When bismuth substituting for magnesium (Bi_Mg) in orthorhombic ordered Mg0.25Cd0.25Zn0.5S [Amm2] (1/4 substitution) is calculated with DFT-LDA, the net spin moment of the cell is 0.915 μB and the largest spin moment on one atom is 0.455 μB. We ran DFT-LDA on silicon substituting for antimony (Si_Sb) in pyrargyrite (silver orthothioantimonite) [R3c] (1/4 substitution) and found that its net spin moment of the cell is 1 μB and its largest spin moment on one atom is 0.498 μB. When a neutral gallium vacancy defect (Vac_Ga) in rhombohedral ordered Sc0.5Ga0.5N [R-3m] (supercell of 28 atoms) is calculated with r2SCAN meta-GGA (remark: doubtful: the moment doesn't fit the electron count, so bands are partly filled on this k-mesh), the net spin moment of the cell is 1.943 μB and the largest spin moment on one atom is 0.239 μB. When Pb substituting for K in KAlF4 [I-4m2] (1 in 8) is calculated with PBE+D3(BJ), the net spin moment of the cell is 1 μB and the largest spin moment on one atom is 0.916 μB. When a neutral magnesium vacancy defect (Vac_Mg) in tetragonal ordered K0.5Na0.5MgAs [P4mm] (supercell of 24 atoms) is calculated with DFT (PBE) (remark: doubtful), the net spin moment of the cell is 0.222 μB and the largest spin moment on one atom is 0.076 μB. We ran r2SCAN meta-GGA on a neutral silicon vacancy defect (Vac_Si) (site 9 of 11) in monoclinic GeSi11 [Cm] (supercell of 36 atoms) (remark: doubtful: the moment doesn't fit the electron count, so bands are partly filled on this k-mesh) and found that its net spin moment of the cell is 0.500 μB and its largest spin moment on one atom is 0.138 μB. We ran DFT-LDA on a neutral gallium vacancy defect (Vac_Ga) (site 2 of 2) in γ-gallium(II) selenide (28-atom simulation cell, -1% equibiaxial strain parallel to (0001)) (remark: doubtful) and found that its net spin moment of the cell is 0.000 μB and its largest spin moment on one atom is 0.000 μB. We ran DFT (PBEsol) on gallium substituting for zinc (Ga_Zn) (site 4 of 5) in 15R-zinc(II) sulfide [R3m] (1/20 substitution) (remark: doubtful: the moment doesn't fit the electron count, so bands are partly filled on this k-mesh) and found that its net spin moment of the cell is 0.702 μB and its largest spin moment on one atom is 0.137 μB. We ran r2SCAN meta-GGA on zinc substituting for gallium (Zn_Ga) (site 2 of 2) in trigonal YGa2N3 [P3m1] (1/8 substitution) and found that its net spin moment of the cell is 1 μB and its largest spin moment on one atom is 0.184 μB. We ran DFT (PBEsol) on a neutral aluminum vacancy defect (Vac_Al) (next to 3 As and 1 Sb) in trigonal Al3PAsSb [P3m1] (supercell of 24 atoms) (remark: doubtful) and found that its net spin moment of the cell is 0.296 μB and its largest spin moment on one atom is 0.017 μB. We ran DFT (PBEsol) on neutral lithium at an interstitial site (Li_i) in rhombohedral MgMnO3 [R-3] (supercell of 40 atoms) (remark: doubtful) and found that its net spin moment of the cell is 0.004 μB and its largest spin moment on one atom is 2.645 μB. We ran SCAN on neutral antisite boron on the phosphorus sublattice (B_P) in rhombohedral boron subphosphide [R-3m] (supercell of 28 atoms) (remark: doubtful: the moment doesn't fit the electron count, so bands are partly filled on this k-mesh) and found that its net spin moment of the cell is 1.441 μB and its largest spin moment on one atom is 0.092 μB. We ran DFT-LDA on a neutral Al vacancy (site 3 of 3) in GaAl3N4 [P3m1] (32-atom cell) (remark: doubtful) and found that its net spin moment of the cell is 1.006 μB. We ran DFT (PBEsol) on a neutral S vacancy (next to 3 Zr) in ZrSnS4 [P-3m1] (24-atom cell) (remark: doubtful: the moment doesn't fit the electron count, so bands are partly filled on this k-mesh) and found that its net spin moment of the cell is 1.066 μB and its largest spin moment on one atom is 0.129 μB. We ran r2SCAN meta-GGA on Fe substituting for Ga (site 1 of 2) in GaAlN2 [P3m1] (1 in 8) and found that its net spin moment of the cell is 5 μB and its largest spin moment on one atom is 3.603 μB. When chlorine substituting for oxygen (Cl_O) in cubic Sr2GaVO6 [Fm-3m] (1/24 substitution) is calculated with optB88-vdW, the net spin moment of the cell is 1.001 μB and the largest spin moment on one atom is 0.869 μB. When neutral antisite aluminum on the phosphorus sublattice (Al_P) in tetragonal aluminum orthophosphate [I-4] (30-atom simulation cell, -1% equibiaxial strain parallel to (001)) is calculated with DFT-LDA, the net spin moment of the cell is 2 μB and the largest spin moment on one atom is 0.503 μB. When a neutral magnesium vacancy defect (Vac_Mg) (site 1 of 2) in rhombohedral ordered Mg0.4Zn0.6O [R3m] (supercell of 30 atoms) is calculated with DFT (PBE) (remark: doubtful: the moment doesn't fit the electron count, so bands are partly filled on this k-mesh), the net spin moment of the cell is 1.754 μB and the largest spin moment on one atom is 0.357 μB. We ran DFT (PBEsol) on a neutral oxygen vacancy defect (Vac_O) (next to 2 Ta) in tetragonal yttrium orthotantalate [I-4m2] (supercell of 30 atoms) (remark: doubtful) and found that its net spin moment of the cell is 0.222 μB and its largest spin moment on one atom is 0.027 μB. When lead substituting for aluminum (Pb_Al) (6-fold site) in monoclinic Al4SnO8 [C2/m] (12.5% Pb doping) is calculated with AM05 (remark: doubtful), the net spin moment of the cell is 0.438 μB and the largest spin moment on one atom is 0.118 μB. We ran BLYP on P substituting for O (site 3 of 4) in ZnSiO3 [Imm2] (1 in 30) and found that its net spin moment of the cell is 1 μB and its largest spin moment on one atom is 0.502 μB. When a neutral chlorine vacancy defect (Vac_Cl) in vacancy-ordered double perovskite rubidium hexachlorotellurate(IV) [Fm-3m] (supercell of 36 atoms) is calculated with TPSS, the net spin moment of the cell is 1 μB and the largest spin moment on one atom is 0.354 μB. When a neutral silicon vacancy defect (Vac_Si) (site 1 of 3) in monoclinic ordered Ge1.5Si1.5N4 [Pm] (supercell of 28 atoms) is calculated with DFT (PBEsol), the net spin moment of the cell is 3.999 μB and the largest spin moment on one atom is 0.596 μB. When a neutral nitrogen vacancy defect (Vac_N) in willemite-II trisilicon tetranitride [I-43d] (supercell of 28 atoms) is calculated with DFT (PBE), the net spin moment of the cell is 1 μB and the largest spin moment on one atom is 0.100 μB. We ran r2SCAN meta-GGA on a neutral indium vacancy defect (Vac_In) in rhombohedral yttrium indate [R32] (supercell of 30 atoms) and found that its net spin moment of the cell is 3 μB and its largest spin moment on one atom is 0.477 μB. We ran DFT-LDA on phosphorus substituting for oxygen (P_O) in t-zirconium oxide (1/16 substitution) and found that its net spin moment of the cell is 0.994 μB and its largest spin moment on one atom is 0.256 μB. When Sb substituting for S in 2H-WS2 [P63/mmc] (under +2.4% of biaxial strain in the (0001) plane, 1 in 16) is calculated with DFT-LDA (remark: doubtful), the net spin moment of the cell is 0.000 μB and the largest spin moment on one atom is 0.000 μB. We ran PBE+D3(BJ) on chlorine substituting for selenium (Cl_Se) in hexagonal ordered InSe0.5S0.5 [P-6m2] (1/8 substitution) (remark: doubtful: the moment doesn't fit the electron count, so bands are partly filled on this k-mesh) and found that its net spin moment of the cell is 0.556 μB and its largest spin moment on one atom is 0.054 μB. When nitrogen substituting for oxygen (N_O) in cristobalite-type germanium oxide [P41212] (1/16 substitution) is calculated with r2SCAN meta-GGA, the net spin moment of the cell is 1 μB and the largest spin moment on one atom is 0.636 μB. When Hf substituting for Nb in NaNbO3 [R3c] (1 in 6) is calculated with DFT (PBEsol) (remark: doubtful), the net spin moment of the cell is 0.485 μB and the largest spin moment on one atom is 0.069 μB. We ran r2SCAN+D3(BJ) on arsenic substituting for oxygen (As_O) (site 3 of 5) in monoclinic silicon dioxide [C2] (1/16 substitution) and found that its net spin moment of the cell is 1 μB and its largest spin moment on one atom is 0.410 μB. When neutral antisite tin on the iodine sublattice (Sn_I) in cubic cesium hexaiodostannate(IV) [Fm-3m] (supercell of 36 atoms) is calculated with DFT (PBEsol) (remark: doubtful), the net spin moment of the cell is 0.009 μB and the largest spin moment on one atom is 0.001 μB.